crystal; case; method; remark; E(0/-1) − E_V, with E_V of amorphous InGaZnO4 [eV]
V_O + N near the interface of a-Al2O3 on a-InGaZnO4; depth in a-Al2O3 = 2.0 Å, relative to interface 2; HSE06; "one site in one model; one charge is only metastable; the glass itself may hold the carrier; this method missed its lab check"; 2.67